- α-Al2O3 (space group R-3c), Si on Al's site next to Si on Al's site, charge -1, spin 1/2, about C3 symmetry, nucleus: Al with 6 O at 1.89 to 1.97 Å, 2.85 Å from the atom with the most spin: DFT-HSE06 (remark: this charge is never the stable one; the isotropic part lacks core polarization) ²⁷Al principal hyperfine constant A_ii (smallest in magnitude) 5.03 MHz, intermediate-magnitude principal component of A(²⁷Al) -6.93 MHz, principal ²⁷Al hyperfine coupling of largest magnitude -6.93 MHz
- wurtzite AlN, hydrogen–yttrium defect pair (Hᵢ–Y_Al), charge 0, spin 1/2, about Cs symmetry, nucleus: Al with 4 N at 1.87 to 1.89 Å, 4.08 Å from the atom with the most spin: DFT-HSE06 (remark: this charge is never the stable one; the isotropic part lacks core polarization) ²⁷Al principal hyperfine constant A_ii (smallest in magnitude) 13.2 MHz, intermediate-magnitude principal component of A(²⁷Al) 13.2 MHz, principal ²⁷Al hyperfine coupling of largest magnitude 17.7 MHz